First-principles data

Ni5SrB2 [Immm] by r2SCAN meta-GGA → Sr-site Vzz 7.26 ×10²¹ V/m², electric field gradient asymmetry η at the strontium nucleus 0.68, unsigned quadrupole coupling constant (QCC) of Sr 53.5 MHz, highest Sr NQR frequency 8.58 MHz, B-site Vzz 0.21 ×10²¹ V/m², electric field gradient asymmetry η at the boron nucleus 0.52
Pt4Rh4Mo [P1] by r2SCAN meta-GGA → Mo-site Vzz -1.19 ×10²¹ V/m², electric field gradient asymmetry η at the molybdenum nucleus 0.32, unsigned quadrupole coupling constant (QCC) of Mo 0.635 MHz, highest Mo NQR frequency 0.187 MHz
Ac2HfO2N2 [I4/mmm] by r2SCAN meta-GGA → theoretical minimum direct band gap with spin-orbit coupling 1.25 eV
UCuKS3 [Cmcm] by r2SCAN meta-GGA → absolute local spin moment on U including SOC 1.82 μB, total spin magnetic moment with spin-orbit coupling 1.89 μB per formula unit
Np3PaRb4S8 [R-3m] by r2SCAN+rVV10 → ρλ along the worst axis 130 ×10⁻¹⁶ Ω m², spin polarization of the current 100 %
CaBa2Te3 [Fddd] by r2SCAN+rVV10 → avg. Bader vol. (Ba) 29.1 Å³, avg. Bader vol. (Ca) 15.8 Å³, avg. Bader vol. (Te) 53.9 Å³
ZnCo [P4/nmm] by r2SCAN meta-GGA → interband ε2 at 3 eV 15, interband ε2 at 5 eV 8.7
MgSb2F12 [C2] by r2SCAN+rVV10 shifted to the HSE06 gap → direct-transition absorption onset at α = 1 × 10⁴ cm⁻¹ 6.94 eV, theoretical absorption onset energy minus bandgap 0.04 eV, direct-transition absorption onset at α = 10 × 10⁴ cm⁻¹ 7.64 eV, direct absorption coefficient at 589 nm 0.00 per μm, theoretical maximum power conversion efficiency of a 0.5 μm thick solar cell from direct absorption 0.0 %
Sc5P4O [I4] by r2SCAN meta-GGA → B0 95 GPa
Sr4PtAu [P4/mmm] by r2SCAN meta-GGA → avg. Bader vol. (Sr) 24.7 Å³, avg. Bader vol. (Pt) 54.5 Å³, avg. Bader vol. (Au) 56.7 Å³
BiLa2H2I [P-3m1] by r2SCAN shifted to the HSE06 gap + spin-orbit coupling → theoretical absorption onset energy minus bandgap 0.09 eV, direct-transition absorption onset at α = 10 × 10⁴ cm⁻¹ 1.70 eV, direct absorption coefficient at 589 nm 21 per μm, theoretical maximum power conversion efficiency of a 0.5 μm thick solar cell from direct absorption 30.2 %
RhGaF6 [R-3] by r2SCAN meta-GGA → V/N 11.6 Å^3/atom
AlMg3Ca2 [R-3m] by r2SCAN meta-GGA → Al 3p orbital occupancy per atom 3.5, normalized first moment of the occupied Al 3p projected density of states about EF -1.93 eV
In6Mg2Sr [Immm] by r2SCAN meta-GGA → R(450 nm) 66 %, R(550 nm) 64 %, R(633 nm) 61 %, R(650 nm) 61 %
Sn4PdLa [Cmcm] by r2SCAN meta-GGA → N(EF) including spin-orbit coupling 0.47 per eV per atom
YZr4Zn5 [P4/mmm] by r2SCAN meta-GGA → V/N 19.1 Å^3/atom
Cs2Cd3Br8 [C2/m] by r2SCAN+rVV10 → avg. Bader vol. (Cs) 39.1 Å³, avg. Bader vol. (Cd) 17.2 Å³, avg. Bader vol. (Br) 38.7 Å³
Ba7B4Se13 [C2/c] by r2SCAN+rVV10 → electron band mass 2.70 m₀
SnGaPt5 [P4/mmm] by r2SCAN meta-GGA → Pt 5d orbital occupancy per atom 9.0, normalized first moment of the occupied Pt 5d projected density of states about EF -3.19 eV, Ga 4s orbital occupancy per atom 1.2, normalized first moment of the occupied Ga 4s projected density of states about EF -7.12 eV, Ga 4p orbital occupancy per atom 2.1, normalized first moment of the occupied Ga 4p projected density of states about EF -4.94 eV
PtMg4Sr [Pmma] by r2SCAN meta-GGA → N(EF) including spin-orbit coupling 0.52 per eV per atom
Zn2Co [Cmcm] by r2SCAN meta-GGA → minimum Co–Co interatomic distance 2.56 angstrom, minimum Zn–Zn interatomic distance 2.56 angstrom
Ni3Bi2Te2 [C2/m] by r2SCAN+rVV10 → avg. Bader vol. (Ni) 12.7 Å³, avg. Bader vol. (Bi) 26.8 Å³, avg. Bader vol. (Te) 31.1 Å³
NbTaTi2 [F-43m] by r2SCAN meta-GGA → absolute local spin moment on Ti including SOC 0.89 μB, absolute local spin moment on Nb including SOC 0.27 μB, total spin magnetic moment with spin-orbit coupling 1.80 μB per formula unit
K6I3Br2Cl [C2/m] by r2SCAN+rVV10 → V/N 38.0 Å^3/atom
Ti2RbBr6 [C2/m] by r2SCAN+U+rVV10 → electron band mass 4.20 m₀
GaRu2B2 [I4/mmm] by r2SCAN meta-GGA → mean Bader effective charge QB of Ru -0.30 e, mean Bader effective charge QB of Ga 0.36 e, mean Bader effective charge QB of B 0.12 e
SrKP [Pnma] by r2SCAN + spin-orbit coupling → valence-band spin splitting Δv 0.00 meV, VB spin-splitting coefficient α 0.00 eV Å, spin splitting ΔCB 0.00 meV, spin-splitting coefficient α for conduction electrons 0.00 eV Å
CuY2FrS4 [Cmcm] by r2SCAN meta-GGA → Fr-site Vzz -14.2 ×10²¹ V/m², electric field gradient asymmetry η at the francium nucleus 0.93, Y-site Vzz 1.35 ×10²¹ V/m², electric field gradient asymmetry η at the yttrium nucleus 0.57, Cu-site Vzz -3.39 ×10²¹ V/m², electric field gradient asymmetry η at the copper nucleus 0.25
Ni2Co3Fe3 [Immm] by r2SCAN meta-GGA → elastic shear modulus 89.0 GPa, elastic modulus 233 GPa, Poisson's ratio 0.31, density ρ 8.55 g/cm³, bulk modulus (K) 200 GPa, universal anisotropy index A^U 3.0
SrB2O6H4 [C2/c] by r2SCAN shifted to the HSE06 gap → n (λ = 589 nm, E at 35° to c) 1.58, refractive index for 589 nm light polarised at an angle of 36° to the a-axis 1.59, index of refraction along b at a wavelength of 589 nm 1.60
Sc3MgFe8 [R3m] by r2SCAN meta-GGA → elastic shear modulus 63.1 GPa, elastic modulus 160 GPa, Poisson's ratio 0.27, density ρ 5.74 g/cm³, bulk modulus (K) 114 GPa, universal anisotropy index A^U 0.29
SnPdCa [Pnma] by r2SCAN meta-GGA → interband ε2 at 3 eV 11, interband ε2 at 5 eV 6.0